{"compound": "O vacancy near the interface of the (001) face of monoclinic HfO₂ on amorphous SiO₂", "system": "3.5 Å into monoclinic HfO₂ from interface 2, site bonded to 3 Hf", "method": "HSE", "remark": "one site in one model; shallow levels aren't counted; the defect moves or rebonds away from this site; a nearby site is lower; a lower state of another sort isn't counted", "stable charge with the Fermi level at the VBM of monoclinic HfO2 [e]": 2, "stable charge with the Fermi level at the CBM of monoclinic HfO2 [e]": -2}